Computed values

Task: estimate the HSE06-D3//r2SCAN+rVV10 result for SF4 on an unpassivated Si(100) wafer surface, p(2×2) with buckled dimers (associative (non-dissociative) adsorption at 0.85 nm⁻²) (remark: the same calculation in r2SCAN+rVV10 missed its lab check; at best metastable, as a reacted form is lower in r2SCAN+rVV10).
Answer: adsorption energy (negative if bound) -0.59 eV

Q: What does HSE06-D3//r2SCAN+rVV10 give for bis(1-dimethylamino-2-propoxo)nickel adsorbed on α-cristobalite SiO2(101) with 4.9 single silanols per nm² (associative (non-dissociative) adsorption at 0.61 nm⁻²) (remark: the same calculation in r2SCAN+rVV10 missed its lab check)?
A: The adsorption energy (negative if bound) is -1.86 eV.

Task: estimate the r2SCAN+rVV10//rev-vdW-DF2 result for CHCF adsorbed on Ir(111) (remark: the same calculation in rev-vdW-DF2 missed its lab check).
Answer: adsorption energy (negative if bound) -4.12 eV and formation energy (against CH4(g), HF(g) and H2(g)) 2.30 eV

Task: estimate the rev-vdW-DF2 result for NH on 1 ML fcc-site H preadsorbed on Ru(0001) (associative (non-dissociative) adsorption at 0.99 nm⁻²) (remark: not checked against measurements; at best metastable, as a reacted form is lower in r2SCAN+rVV10; a bond of the surface opens).
Answer: adsorption energy (negative if bound) -4.07 eV

Task: estimate the HSE06-D3//r2SCAN+rVV10 result for MoF6 adsorbed on the clean anatase TiO2(101) surface (associative (non-dissociative) adsorption at 0.86 nm⁻²) (remark: not checked against measurements; at best metastable, as a reacted form is lower in r2SCAN+rVV10).
Answer: adsorption energy (negative if bound) -0.46 eV

Q: What does r2SCAN+rVV10 in VASP give for SiCl4 on an initially clean (10-10) surface of AlN (associative (non-dissociative) adsorption at 1.08 nm⁻²) (remark: not checked against measurements; at best metastable, as a reacted form is lower in r2SCAN+rVV10)?
A: The adsorption energy (negative if bound) is -0.77 eV.

Q: What does RPBE-D3//r2SCAN+rVV10 give for bare m-HfO2(-111) with adsorbed NH2 (associative (non-dissociative) adsorption at 0.76 nm⁻²) (remark: not checked against measurements)?
A: The adsorption energy (negative if bound) is -1.18 eV.

Q: What does ωB97M-V//r2SCAN+rVV10 give for Si5H12 adsorbed on hydroxylated α-Al2O3(0001), with 15.3 bridging OH per nm² (coverage 0.73 per nm², intact) (remark: not checked against measurements)?
A: The adsorption energy (negative if bound) is -0.60 eV.

Q: What does vdW-DF2 give for Hf(OtBu)4 adsorbed on bare Mo(110) (associative (non-dissociative) adsorption at 0.65 nm⁻²) (remark: the same calculation in r2SCAN+rVV10 missed its lab check)?
A: The adsorption energy (negative if bound) is -1.32 eV.

Task: estimate the RPBE//rev-vdW-DF2 result for CpH adsorbed on N-terminated ε-TaN(10-11) (remark: the same calculation in rev-vdW-DF2 missed its lab check).
Answer: adsorption energy (negative if bound) -1.21 eV and formation energy (against CH4(g) and H2(g)) 5.29 eV

Task: estimate the rev-vdW-DF2//r2SCAN+rVV10 result for TiCl4 on GaN(10-10) with every top Ga capped by one OH and every top N capped by one H (associative (non-dissociative) adsorption at 1.01 nm⁻²) (remark: not checked against measurements).
Answer: adsorption energy (negative if bound) -1.44 eV

Task: estimate the RPBE-D3//r2SCAN+rVV10 result for HfCl4 on hydroxylated bixbyite Y2O3(111) with 3.1 bridging OH per nm² (associative (non-dissociative) adsorption at 0.52 nm⁻²) (remark: not checked against measurements; at best metastable, as a reacted form is lower in r2SCAN+rVV10; a bond of the surface opens).
Answer: adsorption energy (negative if bound) -2.79 eV

Q: What does RPBE//rev-vdW-DF2 give for SiH3Br(ads) on Mo5Si3(110) with Si termination (remark: the same calculation in rev-vdW-DF2 missed its lab check)?
A: The adsorption energy (negative if bound) is -0.55 eV and the formation energy (against SiH4(g), HBr(g) and H2(g)) is -1.23 eV.

Q: What does vdW-DF2 give for H2O adsorbed on the bare (111) facet of Au (associative (non-dissociative) adsorption at 0.86 nm⁻²) (remark: the same calculation in r2SCAN+rVV10 missed its lab check; the real surface's reconstruction is left out)?
A: The adsorption energy (negative if bound) is -0.20 eV.

Task: estimate the optB88-vdW//rev-vdW-DF2 result for SiI3N(CH3)2/C54-TiSi2(111) (Si-terminated) (remark: the same calculation in rev-vdW-DF2 missed its lab check).
Answer: adsorption energy (negative if bound) -1.01 eV and formation energy (against CH4(g), NH3(g), SiH4(g), HI(g) and H2(g)) -1.77 eV

Task: estimate the HSE06-D3//r2SCAN+rVV10 result for C2H4 adsorbed on β-Si3N4(0001) with 6.0 OH and 6.0 NH per nm² (coverage 0.67 per nm², intact) (remark: not checked against measurements; the surface is metastable, as it has a lower form).
Answer: adsorption energy (negative if bound) -0.29 eV